[the study of doping limits (r²SCAN+rVV10, against HSE06's band edges)] tetragonal CaY2Se4 (space group I-42d, #122): p-type doping limit above the VBM = 1.07 eV, upper limit of the Fermi level under n-type doping, measured down from the CBM = 0.29 eV
[HSE06+D3] tetradymite-type Bi2TeSe2 (remark: with spin-orbit coupling): energy above the lowest-energy combination of other phases = 43 meV/atom
[the study of a defect (r²SCAN, against HSE06's band edges)] monoclinic Cu2ZnSiSe3S (space group Cm, #8), arsenic dopant on a selenium site: defect formation energy (DFE) with E_F at the center of the band gap, under defect-favoring growth conditions = 0.64 eV
[r²SCAN] monoclinic FeCoGe2 (space group P21, #4): volumetric mass density = 8.67 g cm⁻³, energy above the lowest-energy combination of other phases = 151 meV/atom, cohesive energy of the solid = 4.25 eV atom⁻¹, DOS at E_F = 0.43 per eV per atom
[a search for hops corrected in HSE06 (with a learned potential, which alone relaxed some or all structures)] spinel magnesium scandium selenide: activation energy for magnesium migration by the vacancy mechanism along the most favourable path, calculated with HSE06 = 0.44 eV
[r²SCAN] orthorhombic LuFe2SiC (space group Cmcm, #63): maximum local moment m_max = 1.73 μ_B, magnetisation μ_0M = 0.00 T, absolute DOS spin polarization at E_F = 0.00 %, magnetic energy difference ΔE = E_other − E_FM (lowest-energy other order) = -99 meV per magnetic atom
[r²SCAN] monoclinic Yb4Ta6C9 (space group P2/m, #10): maximum local moment m_max = 0.47 μ_B, magnetisation μ_0M = 0.00 T, absolute DOS spin polarization at E_F = 0.00 %, magnetic energy difference ΔE = E_other − E_FM (lowest-energy other order) = -5 meV per magnetic atom
[r²SCAN] Mn2Fe (space group I4/mmm), (103) surface (remark: on (103), next to Mn): energy barrier for N2 dissociation from the molecularly adsorbed state (r²SCAN) = 1.63 eV, r2SCAN activation energy for N2 dissociation from the gas phase = 0.47 eV, energy of dissociatively adsorbed N2 with adjacent fragments, using the r²SCAN functional = -1.07 eV, r2SCAN transition-state energy for N2 dissociation = 0.47 eV
[r²SCAN] V3Mo2Re4N8 (space group Pmn21): total magnetic moment per atom = 0.00 μB per atom
[r²SCAN+rVV10] Li3InO3 (space group R-3c): shear modulus of elasticity = 56 GPa, Young modulus = 145 GPa
[r²SCAN] orthorhombic cesium aluminum tungstate (space group Cmcm, #63): total magnetic moment per atom = 0.00 μB per atom
[r²SCAN] tetragonal Ba5Pt2In (space group I4/mcm, #140): maximum local moment m_max = 0.03 μ_B, magnetisation μ_0M = 0.01 T, absolute DOS spin polarization at E_F = 4 %